First-principles data

tetragonal (P42/nmc) Hf0.5Zr0.5O2 with Ba on 3.12% of the cation sites and compensating vacancies on 1.56% of the O sites, clamped to the polar phase's (111) plane at +3% biaxial strain, in its own lowest orientation, one quasi-random Zr16Hf15BaO63 cell | r2SCAN+rVV10 (remark: the tetragonal cell is distorted, and is tetragonal only on average) | mean Bader charge of Ba 1.55 e | mean Bader charge of Hf 2.72 e | mean Bader charge of Zr 2.69 e | mean Bader charge of O -1.36 e
Ba-doped polar orthorhombic ZrO₂ (Pca2₁) with Ba on 3.12% of cation sites and charge-compensating vacancies on 1.56% of O sites, clamped to the polar phase's (111) plane at 0% biaxial strain, in its own lowest orientation, one quasi-random Zr31BaO63 cell | r2SCAN+rVV10 | mean Bader charge of Ba 1.53 e | mean Bader charge of Zr 2.68 e | mean Bader charge of O -1.34 e